Computed values

Task: estimate the B2GP-PLYP-D3(BJ)//ωB97X-D3(BJ) result for the gas-phase dissociation Mo(allyl)3 → Mo(allyl)2 + allyl (remark: not checked against measurements; a ground state's spin is unsure).
Answer: BDE at 0 K 2.81 eV

Task: estimate the B2GP-PLYP-D3(BJ)//ωB97X-D3(BJ) result for the gas-phase dissociation S(OH)(OiPr) → S(OiPr) + OH (remark: not checked against measurements).
Answer: BDE at 0 K 2.98 eV